V_O with added S near the a-HfO₂/a-In₂O₃ interface (depth in a-In₂O₃ = 6.5 Å, relative to interface 1) was studied in r²SCAN (remark: one site in one model; a lower structure may be missing; not checked against measurements), where its ΔE_pass vs. orthorhombic S₈ (exothermic < 0), E_F at midgap of a-In₂O₃ equals 0.26 eV and its reaction energy of defect + H₂S → passivated defect + H₂ (negative if exothermic), Fermi level at mid-gap of amorphous In₂O₃ equals 0.54 eV.